Task: estimate the TASK result for interstitial H near the interface of amorphous Al2O3 on ZnO(11-20) (1.8 Å into the amorphous Al2O3 from interface 1, bonded to 1 O at charge +1, bonded to 1 Al at charge -1) (remark: one site in one model; shallow levels aren't counted).
Answer: charge state with the lowest formation energy at every Fermi level in the ZnO gap 1 e